DFT results

r2SCAN meta-GGA run on amorphous In-Zn-O with In:Zn = 1:2, O atom (bonded to 1 In and 3 Zn; 3.65 Å from the defect) at an O vacancy (charge +2; the missing O was bonded to 2 In and 2 Zn; nearest metals Zn at 2.3 Å, Zn at 2.3 Å, In at 2.7 Å, In at 3.0 Å and Zn at 3.0 Å) (remark: not checked against measurements; a learned potential made the glass; without the cell's charged background, about 0.2 eV higher per unit of positive charge; with the core hole its sign may differ) finished: initial-state O 1s core-level shift (CLS) from the mean O binding energy in the defect-free film = -0.07 eV, defect-induced initial-state shift in the O 1s binding energy of the same atom = 0.15 eV
HSE06 hybrid DFT run on an O vacancy near the interface of Al2O3 on In-terminated InP(001), 4.6 Å into the amorphous Al2O3 from interface 1, the upper cation-terminated (001) face of InP against Al2O3, at a site bonded to 3 Al (remark: one site in one model; a charge may be bound only by the small cell) finished: total spin moment in charge state +1 = 1 μ_B, d_min(Al–Al) across the vacancy, q = +1 = 3.36 Å, Hirshfeld spin on the main spin-bearing atom, Al, q = +1 = 0.48 μ_B
r2SCAN molecular dynamics run on fluorinated monoclinic-HfO2(001) slab with 7.6 bridging F atoms/nm², recoil ejection of O from the surface, kick 25° from the outward normal at a random open azimuth to the O atom, which has 2 O-Hf bonds to the surface and lies 0.21 Å below the highest atom, 1.06 nm² cell at 0 K (remark: not checked against measurements; a weaker kick sends it skimming sideways, and might free it in the end) finished: threshold energy for recoil ejection = 12.8 eV, threshold recoil energy as a multiple of the removal energy without relaxation = 1.31
HSE06 hybrid DFT run on amorphous Al2O3 on amorphous InGaZnO4, added O atom (bonded to 1 O at 1.49 Å and 2 Al at 1.87 to 1.98 Å; 2.3 Å into the amorphous Al2O3 from the interface) at interstitial O (charge 0; 2.3 Å into the amorphous Al2O3 from the interface) in a stack (remark: one small model of the interface; includes a wider rearrangement of the stack; atoms move off their sites) finished: q_IAO(O) in the ground state = -0.45 e
harmonic transition-state theory on rev-vdW-DF2 run on the reaction CH3CCHC* → CH2CCHC* + H* on Al-terminated Ni2Al3(10-11) (remark: this method missed its lab check on barriers) finished: log10 k_f(200 °C) in s⁻¹ = 2.7, log10 k_f(300 °C) in s⁻¹ = 4.4, log10 k_f(400 °C) in s⁻¹ = 5.6, log₁₀(k_−1/s⁻¹), reverse step, per site with θ = 1 for each reacting adsorbate, T = 300 °C = 5.3
LAK on r2SCAN geometries run on amorphous In-Zn-O with In:Zn = 1:1, metal with a share of the trapped electrons at interstitial H (charge -1; with two electrons trapped on metals) (remark: such values missed their lab check, which had only other elements; a learned potential made the glass; most sites may ionize in a larger cell; some sites aren't minima in HSE06; most sites include a lasting rearrangement of the glass; most sites are probably less stable than at charge +1) finished: ¹¹⁵In NMR quadrupolar coupling magnitude abs(C_Q), averaged over 38 In sites = 271 MHz, ¹¹⁵In nuclear quadrupole coupling constant C_Q (absolute value, minimum over 38 indium sites) = 115 MHz, ¹¹⁵In C_Q magnitude (max. of 38 In sites) = 438 MHz, ¹¹⁵In NQCC (C_Q) magnitude scatter (1σ, N = 38 In sites) = 86 MHz, average absolute ¹¹⁵In quadrupole coupling constant C_Q for the 12 sites where In is bonded to 3 O = 315 MHz, average absolute ¹¹⁵In quadrupole coupling constant C_Q for the 19 sites where In is bonded to 4 O = 253 MHz
rev-vdW-DF2 run on amorphous SiO2 with 4.1 OH per nm², band of the antisymmetric C-H stretch of CH2 bonded to C and N (mixed with the symmetric C-H stretch of CH3 bonded to C; the higher in wavenumber of 2 such; one mode per cell) at the reacting site before the step (O)2Hf(NEtMe)2* + H2O → (O)2Hf(NEtMe)(OH)* + HNEtMe (earlier: Hf(NEtMe)4 binds at O-H and loses NEtMe as HNEtMe, then the grafted group loses NEtMe as HNEtMe to another O-H), 1.5 nm² cell (remark: one small patch, and a learned potential made the glass) finished: average length of the stretching bonds = 1.107 Å
r2SCAN molecular dynamics run on dimerized Si(100) (2×1) carrying 3.4 I atoms/nm² on former H sites of an adlayer of one H per dimer atom, recoil ejection of SiI from the surface, kick along the outward normal to the group SiI as a whole, which has 3 Si-Si bonds to the surface and whose Si lies 2.27 Å below the highest atom, 1.18 nm² cell at 0 K (remark: not checked against measurements; it's so stretched that it may come apart) finished: outward E_kin of SiI after escape (estimate for 34.89 eV recoil) = 24.77 eV